Calculated properties

HfZrO4 (Pc), As migration by the interstitial mechanism, an ordered alloy, path: the lowest for long-range travel along one line, charge -1 by HSE (remark: a rival form or path lies close; not checked against measurements) -> lowest principal value of the elastic dipole difference, saddle point minus orientation-averaged ground state (positive = expansive) -18.0 eV, intermediate principal component of the activation elastic dipole, saddle point minus orientation-averaged ground state (positive if it expands the crystal) -1.1 eV, ΔP_max, largest principal elastic dipole of the transition state after subtracting the orientation-averaged ground-state dipole (positive for dilatation of the crystal) 8.4 eV